- MoWS2Se2 (P-6m2, no. 187), neutral sulfur-on-molybdenum antisite, calculated in a cell of 24 atoms: GGA-PBE (remark: doubtful: the moment doesn't fit the electron count, so bands are partly filled on this k-mesh) total spin magnetic moment of the cell 0.612 μ_B, maximum local spin moment 0.210 μ_B
- KLiTe (potassium lithium telluride) (P4/nmm, no. 129), substitutional lead on the lithium site, (001)-oriented, in-plane biaxial strain of +1.5%, 1 of 8 sites doped: GGA-PBEsol (remark: doubtful: the moment doesn't fit the electron count, so bands are partly filled on this k-mesh) total spin magnetic moment of the cell 0.776 μ_B, maximum local spin moment 0.153 μ_B
- TiO2 (anatase), substitutional nitrogen on the oxygen site, 25% N doping, +2.4% biaxial strain in the (001) plane: DFT-LDA total spin magnetic moment of the cell 1 μ_B, maximum local spin moment 0.264 μ_B
- Ga4SeS3 (P3m1), Cl substituting for S (site 2 of 3), 1 in 12: PBE+D4 (remark: doubtful: the moment doesn't fit the electron count, so bands are partly filled on this k-mesh) total spin magnetic moment of the cell 0.667 μ_B, maximum local spin moment 0.176 μ_B